Computed values

1. CsPbVSe4 (Pnma): r2SCAN+rVV10 net spin moment 0.00 μB per atom